| compound | space group | system | method | remark | result |
|---|---|---|---|---|---|
| Cr–Hg pair (neutral atoms, isolated) | - | lowest electronic state found, positive if the Hg end is positive | scalar-relativistic r²SCAN | - | dipole moment at R = 0.7 Å -2.65 D; dipole moment at R = 0.8 Å -2.35 D; dipole moment at R = 0.9 Å -2.34 D; dipole moment at R = 1 Å -2.55 D; dipole moment at R = 1.1 Å -2.96 D; dipole moment at R = 1.2 Å -0.82 D |
| gas-phase reaction Ti(iPr)(NMe2)3 → Ti(NMe2)3 + iPr | - | - | PBE0-D3(BJ) | - | Ti-C bond length to the leaving ligand in the reactant 2.124 Å; total Wiberg-Mayer bond order to the leaving ligand 0.74; relaxed force constant of the bond that breaks 166 N/m; Q_Bader(L), L = leaving ligand, reactant geometry -0.51 e; electronic bond dissociation energy without fragment relaxation 289 kJ mol⁻¹ |
| clean (0001) facet of Ru | - | (2,4-dimethylpentadienyl)(ethylcyclopentadienyl)ruthenium adsorbed, 1.01 nm² cell | r²SCAN+rVV10 | crowded by its periodic images; the adsorbed molecule has a nearly broken bond | interatomic distance of the closest molecule–surface ruthenium–ruthenium pair 2.60 Å; minimum interatomic distance between C of the adsorbed molecule and Ru of the substrate surface 2.10 Å; maximum Ru-C bond elongation upon adsorption 100 %; net Bader charge of the adsorbed molecule -0.73 e |
| AbC AcB-stacked antiparallel bilayer PtSe2 | - | at -2% biaxial strain, sites lettered from the bottom, anions in capitals | LDA | not checked against measurements | calculated band gap Eg 0.46 eV |
| amorphous Al2O3 with 7.2 OH per nm² | - | tris(dimethylamino)(methyl)silane adsorbed, 1.11 nm² cell | transition-state theory on optB88-vdW//r²SCAN+rVV10 | not checked against measurements; one patch of a glass that a learned potential made; the slab has a lower form | Arrhenius activation energy for molecular desorption (250 °C) 1.13 eV; log10[k_des,mol (s⁻¹)] at 150 °C 8.0; log10[k_des,mol (s⁻¹)] at 250 °C 10.6; log10[k_des,mol (s⁻¹)] at 350 °C 12.3 |
| gas-phase dissociation AlF3(C2H4)⁺ (in loosely held pieces) → AlF2(C2H4) + F⁺ | - | - | ωB97M-V//ωB97X-D3(BJ) | not checked against measurements | ΔE_diss(0 K) 13.14 eV |
| reaction TiCpCl3* + H* → TiCpCl2* + HCl* on Si-terminated C54-TiSi2(111) | - | - | optB88-vdW//rev-vdW-DF2 | the same calculation in rev-vdW-DF2 missed its lab check; only an estimate, as no saddle converged | reaction barrier referenced to the separately adsorbed reactants 1.07 eV |
| InP (F-43m) at 6.25% Si occupancy of the P site (1.2×10²¹ Si atoms per cm³) | - | periodic array of neutral dopants, at the undoped r2SCAN+rVV10 lattice, no spin-orbit coupling | HSE06 on r²SCAN geometries | not checked against measurements; the mass is rough, as the band is strongly mixed | band velocity at the Fermi surface normalized to the undoped band's (corrected for the dopant array's band folding) 1.04 |
| the gas-phase dissociative electron attachment e⁻ + PCl2(OSiMe3) → PCl(OSiMe3) + Cl⁻ | - | - | PBE0-D3(BJ)//ωB97X-D3(BJ) | not checked against measurements | 0 K thermochemical threshold energy -0.03 eV |
| amorphous SiBCN with 8% H (modelled as Si28B24N54C8H10) | - | one HF molecule | transition-state theory on r²SCAN on r²SCAN+rVV10 geometries | not checked against measurements; the glass is a bond-switching model; may hold only below about 10^-2 Pa; for the intact gas, which may also react with the glass; may be too low, as a cell with no path isn't counted; uncertain by an order of magnitude or more; a real film may be far more permeable; in some cells the gas reacts beyond the saddle | log10 of the permeation coefficient in mol/(m·s·Pa) (low-pressure limit, 25 °C, median of 3 cells) -16.0 |
| dried amorphous SiO2, with strained, exposed Si and 1.4 free OH per nm² | - | surface O atom (bonded to H and Si; donating an H bond to O; 2.5 Å below the adsorbate-free surface's top heavy atom) beside reacted EtCOOH (split into C3H5O2 (on Si) and H (on O)), coverage 0.69 per nm² | r²SCAN on r²SCAN+rVV10 geometries | one small patch, and a learned potential made the glass; the surface is metastable, as it has a lower form; other products may be lower | initial-state Bader charge of O (no core hole) -1.48 e; Bader charge of O with the core hole (hole charge included) -0.89 e |
| WSi2 (tungsten disilicide) | I4/mmm, #139 | C11b structure, in hydrostatic tension | PBEsol | past the first instability in r2SCAN | hydrostatic tensile stress at a mean linear strain of 10% 34.5 GPa; hydrostatic tensile stress at a mean linear strain of 12% 35.7 GPa; hydrostatic tensile stress at a mean linear strain of 14% 34.7 GPa |
| 5-layer stack of MoS2 in AbA BcB CaC BcB AbA stacking | - | sites lettered from the bottom, anions in capitals | rev-vdW-DF2 | not checked against measurements | Ev vs. top-surface vacuum level -5.438 eV; CBM energy referenced to the top-surface vacuum level -4.500 eV |
| I_Ta defect 0.8 Å beneath the Si-terminated (10-12) surface of TaSi2 | - | I relaxes off the site | r²SCAN+rVV10 on rescaled rev-vdW-DF2 geometries | the same calculation in rev-vdW-DF2 missed its lab check on pure metals; a host atom moved far off its site | E_f(I_Ta) vs. HI(g) − 0.5 H2(g) and solid Ta 0.77 eV |
| β-Si3N4(0001) with 6.0 Cl and 6.0 NH per nm² | - | band of the N-H stretch of weakly hydrogen-bonded NH bonded to two Si (9 modes per cell), 1.5 nm² cell | r²SCAN+rVV10 | not checked against measurements | integrated IR absorption intensity per cell, polarised along the surface normal 95 km/mol |
| bare Si(100), with buckled dimers (p(2×2)) | - | etch step NF3(g) → F (on 1 Si) + NF2 (on 1 Si) (NF3 breaking its N-F bond), 1.18 nm² cell | RPBE//r²SCAN+rVV10 | not checked against measurements; its electronic state is in doubt | E_rxn at the lowest-energy site found, separated reactants → product -3.84 eV |
| CH3F adsorbed on Ni-terminated δ-Ni2Si(100) (axes b < a < c) | - | - | rev-vdW-DF2 | - | zero-point energy change on adsorption (ΔZPE) 0.03 eV; Bader charge on the adsorbate (net) -0.01 e; adsorbate-induced work function change, one adsorbate per 1.05 nm² -0.62 eV; highest-frequency harmonic mode of the adsorbate 3066 cm⁻¹ |
| gas-phase reaction SiBr2I2 → SiBr2 + I2 | - | - | transition-state theory on PBE0-D3(BJ) with Lindemann falloff | the same calculation in ωB97M-V missed its lab check on main-group rates | lg(k/s⁻¹) at 300 °C in 100 Pa of N2 -13.1 |
| the aqueous cleavage of the Si-O bond of SiH(OSiH3)2-OSiH3 (a cluster model of hydrogen silsesquioxane) by water | - | 3 further explicit waters, in pure water, associative path | ωB97M-V/SMD//B3LYP-D4 | this method missed its lab check | Gibbs energy of activation at 25 °C taken as the largest increase from the reactants or any preceding minimum 86.0 kJ mol⁻¹; log10 of the Eyring rate constant per bond (s⁻¹) in pure water at 25 °C -2.3 |
| bare W(110) | - | reaction TaCl5 → TaCl4* + Cl* at a full inhibitor layer of (dimethylamino)trimethylsilane (bound by SiMe3(NMe2) → SiC5H14N* + ½ H2; 2.0 per nm²), 1.48 nm² cell, gas at 10 Pa | transition-state theory on r²SCAN+rVV10 | not checked against measurements; from a constrained structure, not a true saddle; the inhibitors move aside, over an unknown barrier; the top may be a constrained point on the way into the layer; with estimated vibrations | log10(r_net / s⁻¹) per site at 250 °C, competing reactions neglected 4.0; log10(r_net / s⁻¹) per site at 400 °C, competing reactions neglected 3.4; log10(r_net / s⁻¹) per site at 550 °C, competing reactions neglected 2.8 |
| fluorinated m-HfO2(-111) (18.3 F/nm²) | - | one impact of a neutral 25 eV Ar atom, incident along the normal, aimed at a point 0.1 Å from the middle of the widest gap between the top atoms, on a line that passes 1.73 Å from F 1.0 Å above the top and 1.85 Å from F 0.3 Å above the top, slab at 0 K | RPBE on r²SCAN geometries | not checked against measurements; one trajectory, not a mean; too near zero to tell its sign | net impact-induced energy change after slab relaxation, counting departed species at rest and taking the unimpacted slab plus free projectile as zero -0.12 eV |
| Ru segregant at the Ti-terminated Cu(111)/TiN(111) coincidence interface | - | one solute atom per 0.66 nm², matched at 4:3 surface cells, rotated by 30°, TiN strained by -2.4% and -2.4% | PBEsol | the same calculation in r2SCAN missed its lab check; an idealized interface, with no sites tried inside the TiN; the conductor would break within itself first | ΔW_sep per solute atom (Rice-Wang), solute on the Cu fracture surface, negative for embrittlement 1.07 eV |
| Cu (copper) | Fm-3m, #225 | Vac(Cu)-Ge(Cu), in the lowest form on its migration path | PBEsol | a rival form or path lies close; this method missed its lab check | V_rel -1.0 Å³ |
| solid Ga2(C7H17N2O)2(Me)4 (C7H17N2O has SMILES CN(C)CC([O-])CN(C)C) | - | molecular crystal, space group P-1, 1 formula unit per primitive cell, hypothetical packing copied from the In analogue, an ordered model of a disordered crystal | rev-vdW-DF2 | - | ρ 1.349 g/cm3 |
| MFM capacitor at 0 V (ferroelectric: tetragonal P4mm PbTiO3 (001), both electrodes: Pt (001)) | - | 17 cation planes thick, ending in PbO, fcc Pt strained to fit the film, abrupt single-domain model, with La in place of all the outermost cations at its top interface, polarized toward the top interface, planes counted from the interface that the polarization points away from | r²SCAN+rVV10 | not checked against measurements | average atoms-in-molecules (AIM) charge per cation in cation layer 1 1.39 e; average atoms-in-molecules (AIM) charge per cation in cation layer 2 2.30 e; average atoms-in-molecules (AIM) charge per cation in cation layer 3 1.44 e; average atoms-in-molecules (AIM) charge per cation in cation layer 4 2.31 e; average atoms-in-molecules (AIM) charge per cation in cation layer 5 1.44 e; average atoms-in-molecules (AIM) charge per cation in cation layer 6 2.31 e |
| amorphous InGaZnO_x (In/Ga/Zn molar ratio 1/1/2) | - | O atom (bonded to 1 In and 3 Zn; 2.98 Å from the defect) at an O vacancy (charge 0; the missing O was bonded to 2 Ga and 1 Zn; nearest metals Ga at 1.4 Å, Ga at 1.4 Å, Zn at 2.1 Å, In at 3.1 Å and Zn at 3.2 Å) | r²SCAN | such values missed their lab check; a learned potential made the glass | NQCC C_Q for ¹⁷O 2.62 MHz; EFG asymmetry parameter η 0.67 |
| Rh(CH2CHCH2)2(a) → Rh(CH2CHCH2)(a) + CH2CHCH2(a) on the rhodium (211) surface | - | - | harmonic transition-state theory on RPBE//rev-vdW-DF2 | - | log10(k1/s⁻¹), forward step, T = 200 °C 13.0; log10(k1/s⁻¹), forward step, T = 300 °C 13.1; log10(k1/s⁻¹), forward step, T = 400 °C 13.1; common logarithm of the rate constant of the back reaction in s⁻¹ per site, at 300 °C and unit coverages 5.9 |
| C–Re pair (neutral atoms, isolated) | - | lowest electronic state found | scalar-relativistic r²SCAN | - | E_HOMO at R = 0.2 Å -3.13 eV; E_HOMO at R = 0.25 Å -3.13 eV; E_HOMO at R = 0.3 Å -3.16 eV; E_HOMO at R = 0.35 Å -3.29 eV; E_HOMO at R = 0.4 Å -3.47 eV; E_HOMO at R = 0.45 Å -3.59 eV |
| gas-phase dissociative electron attachment e⁻ + BCl3(SMe2) → BCl2(SMe2) + Cl⁻ | - | - | B2GP-PLYP-D3(BJ)//ωB97X-D3(BJ) | not checked against measurements | 0 K thermochemical threshold energy 1.19 eV |
| GaN (wurtzite), Sr content 4.17% and Hf content 4.17% of cation sites | - | stress-free, one quasi-random Ga44Sr2Hf2N48 cell, single domain | PBEsol | not checked against measurements | elastic tensor component C11 304 GPa; elastic tensor component C12 127 GPa; elastic tensor component C13 100 GPa; elastic tensor component C33 320 GPa; elastic tensor component C44 80 GPa |
| Ca–As pair (neutral atoms, isolated) | - | lowest electronic state found, spin-unrestricted | scalar-relativistic r²SCAN | - | number of spin-up minus spin-down electrons with the atoms 1.1 Å apart 1; number of spin-up minus spin-down electrons with the atoms 1.2 Å apart 1; number of spin-up minus spin-down electrons with the atoms 1.3 Å apart 1; number of spin-up minus spin-down electrons with the atoms 1.4 Å apart 1; number of spin-up minus spin-down electrons with the atoms 1.5 Å apart 1; number of spin-up minus spin-down electrons with the atoms 1.6 Å apart 1 |
| dissociation of adsorbed CHOH into adsorbed COH and an adsorbed H atom on Si-terminated PtSi(011) (axes b < a < c) | - | - | optB88-vdW//rev-vdW-DF2 | not checked against measurements; the surface itself rearranges | ΔE_rxn (species adsorbed separately) 0.36 eV |